Calculated properties

Calculations on Mn3PbGe2 (P6/mmm) with DFT-LDA (remark: doubtful) yield a spin-orbit-induced magnetic anisotropy energy (positive for an easy axis) of -0.153 meV per atom.
With DFT (PBEsol), we obtain for MnPd2Ni (P4/mmm) (remark: not the ground state; doubtful) a spin-orbit-induced magnetic anisotropy energy (positive for an easy axis) of -0.063 meV per atom and a uniaxial magnetocrystalline anisotropy constant Ku (positive for easy axis) of -0.751 MJ/m³.
Calculations on the Mn-Fe-Hf-Sn compound MnFeHfSn₂ (I4̄m2, #119) with DFT (PBEsol) (remark: doubtful) yield a spin-orbit-induced magnetic anisotropy energy (positive for an easy axis) of -0.259 meV per atom and a uniaxial magnetocrystalline anisotropy constant Ku (positive for easy axis) of -2.285 MJ/m³.
Calculations on the Co-Pt-Cd compound Co₄Pt₅Cd (P4/mmm, #123) (with the lattice vectors of Co₄Pt₅Zn) with DFT-LDA (remark: doubtful) yield a spin-orbit-induced magnetic anisotropy energy (positive for an easy axis) of 0.165 meV per atom and a uniaxial magnetocrystalline anisotropy constant Ku (positive for easy axis) of 2.070 MJ/m³.
With DFT (PBEsol), we obtain for CoPt4Ni3 (I4/mmm) (remark: doubtful) a spin-orbit-induced magnetic anisotropy energy (positive for an easy axis) of 0.620 meV per atom and a uniaxial magnetocrystalline anisotropy constant Ku (positive for easy axis) of 7.720 MJ/m³.
With DFT (PBEsol), we obtain for CoRhAu (P4/nmm) (remark: doubtful) a spin-orbit-induced magnetic anisotropy energy (positive for an easy axis) of -0.022 meV per atom and a uniaxial magnetocrystalline anisotropy constant Ku (positive for easy axis) of -0.257 MJ/m³.
Calculations on the Co-Pt-Pd compound CoPt₂Pd (P4/mmm, #123) (with the lattice vectors of CoPt₂Ni) with WC (remark: doubtful) yield a spin-orbit-induced magnetic anisotropy energy (positive for an easy axis) of 1.153 meV per atom and a uniaxial magnetocrystalline anisotropy constant Ku (positive for easy axis) of 14.19 MJ/m³.
Calculations on Fe2CrCSn (P4/mmm) (+1% biaxial strain in the (001) plane) with DFT (PBEsol) (remark: doubtful) yield a spin-orbit-induced magnetic anisotropy energy (positive for an easy axis) of 0.030 meV per atom and a uniaxial magnetocrystalline anisotropy constant Ku (positive for easy axis) of 0.409 MJ/m³.
Experimentally, unstrained Fe3Al (D03, Fm-3m) has a magnetic anisotropy constant of -0.019 MJ/m³ (80 K, ordered). With DFT-LDA, we obtain for D03 Fe₃Al (uniaxial strain ε = -3.6% along [111]) (remark: doubtful) a spin-orbit-induced magnetic anisotropy energy (positive for an easy axis) of 0.022 meV per atom, a uniaxial magnetocrystalline anisotropy constant Ku (positive for easy axis) of 0.343 MJ/m³, an orbital magnetic moment μL of the most magnetic species of 0.015 μB, a strain energy Es of 20.26 meV per atom and a uniaxial normal stress (compression negative) of -17.91 GPa.
With DFT-LDA, we obtain for the manganese iron sulfide MnFeS₂ (P4̄m2, #115) (remark: doubtful) a spin-orbit-induced magnetic anisotropy energy (positive for an easy axis) of -0.006 meV per atom, a uniaxial magnetocrystalline anisotropy constant Ku (positive for easy axis) of -0.065 MJ/m³ and an orbital magnetic moment μL of the most magnetic species of 0.007 μB.
With DFT (PBEsol), we obtain for the Ta-Ti-Nb-Fe compound Ta₄TiNbFe₂ (P4/mmm, #123) (remark: doubtful) a spin-orbit-induced magnetic anisotropy energy (positive for an easy axis) of -0.040 meV per atom and a uniaxial magnetocrystalline anisotropy constant Ku (positive for easy axis) of -0.411 MJ/m³.
With DFT (PBEsol), we obtain for the Fe-Pt-Mn compound FePt₂Mn (Pmmm, #47) (remark: not the ground state) a spin-orbit-induced magnetic anisotropy energy (positive for an easy axis) of -1.123 meV per atom, a uniaxial magnetocrystalline anisotropy constant Ku (positive for easy axis) of -13.08 MJ/m³, an orbital magnetic moment μL of the most magnetic species of 0.037 μB, a Voigt-Reuss-Hill Poisson ratio ν_VRH of 0.299, a longitudinal sound velocity vl (polycrystalline) of 4.453 km s⁻¹ and a shear sound speed (polycrystalline) of 2.384 km s⁻¹.